Simulation summary

crystal	space group	method	result
SiGe₂	#164	r2SCAN meta-GGA	atomic volume 21.8 Å³/atom
V2MoCu	Fm-3m	r2SCAN+SOC	electronic density of states near the Fermi level (within about 0.2 eV) 1.187 states/eV per atom